Within PBE0-D3(BJ), the gas-phase reaction WO(OiPr)4 → W(O)H(OiPr)3 + Me2CO (remark: not checked against measurements) is found to have a reaction enthalpy at 298 K of 149.5 kJ/mol and a reaction entropy at 298 K and 1 bar of 200 J/(mol K).

the silylation channel of the gas-phase TiCl4 + SiHCl3 reaction leading to Ti(SiCl3)Cl3 + HCl was studied in ωB97M-V//ωB97X-D3(BJ) (remark: not checked against measurements), where its reaction enthalpy at 298 K equals 145.9 kJ/mol, its Gibbs energy of reaction at 100 °C and 1 bar equals 150.4 kJ/mol, its Gibbs energy of reaction at 200 °C and 1 bar equals 153.1 kJ/mol, its Gibbs energy of reaction at 300 °C and 1 bar equals 156.0 kJ/mol and its Gibbs energy of reaction at 400 °C and 1 bar equals 159.0 kJ/mol.

Within ωB97M-V//PBE0-D3(BJ) in PySCF, the gas-phase reaction Al(CH3CH(CH2)CH3)Br2 → Al(CH3)Br2 + CH3CHCH2 (remark: not checked against measurements) is found to have a reaction enthalpy at 298 K of 82.0 kJ/mol.

Within PBE0-D3(BJ)//ωB97X-D3(BJ), the gas-phase reaction Si(CH3)3(OCH3) + B(OH)(OSiH3)2 → Si(CH3)3(OB(OSiH3)2) + CH3OH (second reactant: a molecular model of boron's hydroxyl; surface modeled: silica) (remark: not checked against measurements) is found to have a reaction enthalpy at 298 K of -10.5 kJ/mol.

the gas-phase reaction CH3NCHC(CH2)OH → CH2CCHNCH2 + H2O was studied in rev-vdW-DF2//PBE0-D3(BJ) (remark: not checked against measurements), where its reaction enthalpy at 298 K equals 149.8 kJ/mol.

the gas-phase reaction MoOF2 → MoF2 + O was studied in CCSD(T)//PBE0-D3(BJ) (remark: not checked against measurements), where its reaction enthalpy at 298 K equals 660.2 kJ/mol.

the gas-phase ligand exchange IrCl(CO)3 + BH3 → IrH(CO)3 + BH2Cl was studied in PBE0-D3(BJ)//ωB97X-D3(BJ) (remark: not checked against measurements), where its reaction enthalpy at 298 K equals -35.3 kJ/mol.

the vapor-phase exchange reaction of Rh(CH2CHCH2)(CO)2 with SiH3N(CH3)2 yielding Rh(N(CH3)2)(CO)2 and SiH3CH2CHCH2 was studied in PBE0-D3(BJ)//ωB97X-D3(BJ) (remark: not checked against measurements), where its reaction enthalpy at 298 K equals 138.1 kJ/mol.

Within PW6B95-D3(BJ)//ωB97X-D3(BJ), the gas-phase oxidative addition Ru(dmbd)(CO)2 + SiH4 → RuH(SiH3)(dmbd)(CO)2 (dmbd: 2,3-dimethylbutadiene) (remark: the same calculation in ωB97M-V missed its lab check on transition metals' reaction enthalpies; the bond is only partly broken in the product) is found to have a reaction enthalpy at 298 K of -101.8 kJ/mol.

Within CCSD(T)//ωB97X-D3(BJ), the gas-phase ligand-exchange reaction Ta(CH3)3Cl2 + BH3 → TaH(CH3)3Cl + BH2Cl (remark: not checked against measurements) is found to have a reaction enthalpy at 298 K of 86.5 kJ/mol.

Within r2SCAN-D4//ωB97X-D3(BJ), the gas-phase ligand exchange Al(CH3CH(CH3)O)(CH3)2 + Zn(C2H5)2 → Al(C2H5)(CH3)2 + Zn(CH3CH(CH3)O)(C2H5) (remark: not checked against measurements) is found to have a reaction enthalpy at 298 K of 74.6 kJ/mol.

the gas-phase reaction MoO2Br2 + HOSiH2OSiH2OH → MoO(OSiH2OSiH2OH)(OH)Br2 (second reactant: a molecular model of a pair of neighbouring silanols; surface modeled: silica) was studied in ωB97M-V//ωB97X-D3(BJ) (remark: not checked against measurements; the new group bends back onto the metal, which a surface may not allow), where its reaction enthalpy at 298 K equals -50.7 kJ/mol, its Gibbs energy of reaction at 100 °C and 1 bar equals 27.9 kJ/mol, its Gibbs energy of reaction at 200 °C and 1 bar equals 48.7 kJ/mol, its Gibbs energy of reaction at 300 °C and 1 bar equals 69.3 kJ/mol and its Gibbs energy of reaction at 400 °C and 1 bar equals 89.6 kJ/mol.

the gas-phase reaction AsH2(tBu) + NH3 → AsH(tBu)(NH2) + H2 was studied in ωB97M(2)//PBE0-D3(BJ) (remark: not checked against measurements), where its reaction enthalpy at 298 K equals 36.8 kJ/mol.

Within optB88-vdW//PBE0-D3(BJ), the gas-phase reaction Al(CH3CH(CH2)CH3)2(N(CH3)2) → Al(CH3CH(CH2)CH3)(N(CH3)2) + CH3CH(CH2)CH3 (remark: not checked against measurements) is found to have a reaction enthalpy at 298 K of 310.2 kJ/mol.

the gas-phase reaction BiH2(vinyl) → BiH + C2H4 was studied in r2SCAN-D4//PBE0-D3(BJ) (remark: not checked against measurements; spin-orbit coupling is treated only roughly), where its reaction enthalpy at 298 K equals -24.3 kJ/mol.

the protolytic elimination of HBr from TiBr4 + HCl to form TiBr3Cl in the gas phase was studied in PBE0-D3(BJ)//ωB97X-D3(BJ) (remark: the same calculation in ωB97M-V missed its lab check on transition metals' reaction enthalpies), where its reaction enthalpy at 298 K equals 1.4 kJ/mol.